Calculated properties

| Formula | Space group | System | Functional | Result |
|---|---|---|---|---|
| Cr6GaGe | No. 200 | +2.4% biaxial strain in (001), no Poisson relaxation | r²SCAN | density of states within about 0.2 eV of the Fermi level 0.785 states/eV per atom; energy relative to the unstrained cell 23.27 meV/atom; mean in-plane stress, positive in tension 12.46 GPa |
| GeCl2Br2 | C2/c | - | r2SCAN+D3(BJ) | volume 31.6 Å³/atom |